Calculated properties

| crystal | space group | theory | result |
|---|---|---|---|
| LaN2Sr | C2/m, monoclinic | r2SCAN | EFG Vzz (Sr) 2.65 ×10²¹ V/m²; EFG asymmetry parameter η at the Sr site 0.60; Sr NQCC (absolute value) 19.5 MHz; highest zero-field quadrupole resonance frequency of the Sr nuclei 3.16 MHz; EFG Vzz (La) -24.3 ×10²¹ V/m²; EFG asymmetry parameter η at the La site 0.31 |
| Ba2Ir2Sn2B | C2/m | r2SCAN | shear modulus μ 23.0 GPa; modulus of elasticity 59.1 GPa; Poisson ratio 0.29; density ρ 8.21 g/cm3; incompressibility K 40.5 GPa; universal anisotropy 1.7 |
| N6Na3NbTa2 | C2/m, monoclinic | r2SCAN + SOC | Eg (r2SCAN+SOC) 1.45 eV |
| ordered NiSn0.5Ge0.5 | P-6m2, hexagonal | r2SCAN | formation energy -0.19 eV atom⁻¹ |
| AgGa4Sn | C2/m, monoclinic | r2SCAN | formation energy 0.13 eV atom⁻¹ |
| MgPd3Pt2 | P21/m, monoclinic | r2SCAN | absorption cross section per unit volume of a small sphere in water from 400 to 700 nm 17 μm²/μm³; absorption cross section per unit volume of a small sphere in water from 700 to 1350 nm 3.2 μm²/μm³ |
| AgIr2Mg3Y3 | P-62m, hexagonal | r2SCAN | shear modulus μ 30.7 GPa; modulus of elasticity 82.3 GPa; Poisson ratio 0.34; density ρ 7.22 g/cm3; incompressibility K 85.7 GPa; universal anisotropy 0.16 |
| HfPdPtZn | I-4m2, tetragonal | r2SCAN | interband contribution to ε2 at 0.5 eV 60; interband contribution to ε2 at 0.75 eV 43; interband contribution to ε2 at 1 eV 35; interband contribution to ε2 at 1.25 eV 32; interband contribution to ε2 at 1.5 eV 30; interband contribution to ε2 at 2 eV 21 |
| AgF8Na2Pb | Cmmm, orthorhombic | r2SCAN | mean Bader effective charge QB of Na 0.91 e; mean Bader effective charge QB of Ag 1.28 e; mean Bader effective charge QB of Pb 2.50 e; mean Bader effective charge QB of F -0.70 e |
| LaCoSn | C2/m | r2SCAN | magnetization M 0.00 Bohr magnetons per atom |
| In3Na7Se8 | P-1, triclinic | HSE06 | calculated E_gap 2.10 eV |
| HfInPdRh | F-43m, cubic | r2SCAN | Hf–Pd nearest-neighbor distance 2.81 angstrom; Rh–In nearest-neighbor distance 2.81 angstrom |
| CaPbZn | P63/mmc, hexagonal | r2SCAN | interband contribution to ε2 at 0.5 eV 7.9; interband contribution to ε2 at 0.75 eV 8.7; interband contribution to ε2 at 1 eV 11; interband contribution to ε2 at 1.25 eV 64; interband contribution to ε2 at 1.5 eV 28; interband contribution to ε2 at 2 eV 39 |
| GeK2P2 | Ibam, orthorhombic | r2SCAN+rVV10 | formation energy -0.49 eV atom⁻¹ |
| Na2AgMgF6 | P21/c | r2SCAN | electron DOS effective mass 29 mₑ; 300 K effective density of conduction-band states NC 3.9e+21 cm⁻³; ΔE to next CB (same spin) 0.00 eV; valence-band density-of-states effective mass 34 mₑ; VB effective density of states at room temperature 5e+21 cm⁻³; energy separation to the next valence band of the same spin 0.00 eV |
| cation-ordered rock-salt lithium orthoniobate | - | HSE06 | calculated E_gap 5.51 eV |
| AgF5Tl | Immm, orthorhombic | r2SCAN | ΔE_hull 103 meV per atom; cohesive energy 2.95 eV atom⁻¹; density ρ 5.62 g/cm3; SOC-corrected formation energy -1.595 eV atom⁻¹ |
| HNaO4SiZn | P212121, orthorhombic | r2SCAN | 3d orbital population per Zn atom (occupied states) 9.9; DOS-weighted average of E − E_VBM over occupied Zn 3d states -3.78 eV; 1s orbital population per H atom (occupied states) 0.4; DOS-weighted average of E − E_VBM over occupied H 1s states -6.83 eV; 3p orbital population per Si atom (occupied states) 0.9; DOS-weighted average of E − E_VBM over occupied Si 3p states -4.07 eV |
| Cu2SeS | P-4m2 | r2SCAN | spectral position of the reflectivity minimum 490 nm; reflectance at the dip minimum 8 % |
| InRh3S2Sn | R-3m, rhombohedral | r2SCAN | C11 202 GPa; C12 80.0 GPa; C13 74.2 GPa; C33 200 GPa; C44 57.8 GPa; C14 -8.2 GPa |
| Ca3CoGa3 | C2/m, monoclinic | r2SCAN | Co–Ga nearest-neighbor distance 2.43 angstrom; Ga–Ga nearest-neighbor distance 2.59 angstrom; Ca–Ga nearest-neighbor distance 3.03 angstrom; Ca–Co nearest-neighbor distance 3.10 angstrom |
| GaLaPt4 | Cmmm, orthorhombic | r2SCAN | absorption cross section per unit volume of a small sphere in water from 400 to 700 nm 17 μm²/μm³; absorption cross section per unit volume of a small sphere in water from 700 to 1350 nm 4.8 μm²/μm³ |
| CSi2W2Y2 | C2/m, monoclinic | r2SCAN | interband contribution to ε2 at 3 eV 13; interband contribution to ε2 at 5 eV 9.7 |
| Hf (hafnium) | P63/mmc, hexagonal | r2SCAN | PDOS(EF) of hafnium 5d orbitals per eV per atom of Hf 0.98 |